DFT results

According to DFT (r2SCAN), the (102) facet of Mn3Fe in Pmmm has a work function of 4.29 eV.

According to DFT (r2SCAN), the (221) facet of TiPdPt2 in P4/mmm has a work function of 4.71 eV.

At the DFT-PBEsol level, the (10-12) facet of Zr4SnC3 in P63/mmc shows a work function of 3.46 eV.

According to DFT (r2SCAN), the (110) facet of MnPdHg in I4mm has a work function of 4.42 eV.

At the DFT (r2SCAN) level, the (001) facet of Ba4Hf2TaO10 in I4/mmm shows a work function of 2.30 eV.

At the DFT (r2SCAN) level, the (110) facet of pyrite-type IrSe2 shows a work function of 5.08 eV.

According to r2SCAN+rVV10, the (0001) facet of Ba2Bi12Te21 in R-3 has a work function of 5.71 eV.

According to DFT (r2SCAN), the (100) facet of PdAg3 in I4/mmm has a work function of 4.48 eV.

According to DFT (r2SCAN), the (20-21) facet of Ca2IrSi3 in P6/mmm has a work function of 3.89 eV.

At the DFT (r2SCAN) level, the (0001) surface of KTiW3Si8N16 in P63/mmc shows a work function of 0.88 eV.

According to DFT (r2SCAN), the (111) facet of Sc2Ru4SnTe in P4/mmm has a work function of 3.74 eV.

At the DFT (r2SCAN) level, the (10-18) facet of Mo5N3 in P63/mmc shows a work function of 4.18 eV.

According to r2SCAN+rVV10, the (100) facet of In14NbTe14 in P-1 has a work function of 4.33 eV.

At the DFT (r2SCAN) level, the (0001) facet of NaTa2N3 in P63/mmc shows a work function of 2.47 eV.

At the r2SCAN+rVV10 level, the (112) facet of AcCuAs2 in I4/mmm shows a work function of 3.61 eV.

At the DFT-PBEsol level, the (11-20) facet of AcSi2 in P6/mmm shows a work function of 3.38 eV.

At the DFT (r2SCAN) level, the (212) facet of W2NiRu in P4/mmm (spin-unpolarized) shows a work function of 4.67 eV.

At the DFT (r2SCAN) level, the (321) facet of BaIr2P4 in I4/mmm shows a work function of 3.73 eV.

At the r2SCAN+rVV10 level, the (100) surface of ThNi3 in Pmma (no spin) shows a work function of 3.49 eV.

According to DFT (r2SCAN), the (001) facet of BaPd4AlSi2 in P4/mmm has a work function of 1.46 eV.

At the DFT (r2SCAN) level, the (001) surface of Cu2AsO4 in I41/amd shows a work function of 6.01 eV.

According to DFT (r2SCAN), the (001) facet of HfTi2N3 in Immm has a work function of 2.53 eV.

According to DFT (r2SCAN), the (10-10) facet of Zr2WRe3 in R-3 has a work function of 4.16 eV.

According to DFT (r2SCAN), the (213) facet of MnIrGa2 in I4/mmm has a work function of 4.29 eV.

At the DFT (r2SCAN) level, the (2-1-14) facet of Hf3Ta5C6N3 in P-31m shows a work function of 3.49 eV.

At the r2SCAN+rVV10 level, the (0001) facet of KNbSe2 in P63/mmc shows a work function of 2.08 eV.

At the DFT (r2SCAN) level, the (10-1) surface of Ba2PdGa in P21/m shows a work function of 2.36 eV.

According to r2SCAN+rVV10, the (111) facet of CaIr2B2 in Fddd has a work function of 3.55 eV.

At the DFT (r2SCAN) level, the (31-2) facet of Cu2Au5 in C2/c shows a work function of 5.06 eV.

According to DFT (r2SCAN), the (331) surface of ScVOs2 in Fm-3m has a work function of 4.06 eV.

According to optB86b-vdW, the (011) facet of BiTeSe4 in P2/m has a work function of 5.07 eV.

According to DFT (r2SCAN), the (001) facet of SmCoGe2 in Cmcm (spin-unpolarized) has a work function of 4.11 eV.